DFT results

Formula, Case, Theory, Remark, Harmonic wavenumber [cm-1]
otherwise H-covered Si(001)-2×1, "band of the symmetric stretch of H bonded to B and Si (mixed with the antisymmetric stretch of H bonded to B and Si; one mode per cell) at the reacting site after the step B2H6(g) → BH3* + BH3(g) (at the two atoms of one dimer (bare Si and bare Ge)), 2.4 nm² cell", PBEsol, the product may have lower forms, 1631
hydroxylated (101) face of α-cristobalite SiO2 with 4.9 OH nm⁻² present as single silanols, "band of the Si-O stretch of O bonded to Mo and Si (mixed with the Mo-O stretch of O bonded to Mo and Si; motion of the slab's own bonds; one mode per cell) at the reacting site after the step O-H* + MoOCl4 → O-MoOCl3* + HCl, cell covering 1.6 square nanometres", r²SCAN+rVV10, such values missed their lab check in r2SCAN+rVV10; the product may have lower forms, 965